Calculated properties

Calculations on Li5LaSi4 in P4/m with MACE-MPA-0 (machine-learned potential) yield an atomic volume of 17.1 Å³/atom.

Calculations on Li4CaMgSi2(11-20) in R3m (11.2 Å thick layer) with r2SCAN+D4 (remark: doubtful: it includes the strain energy of another functional's geometry) yield a surface energy of 0.81 J/m2.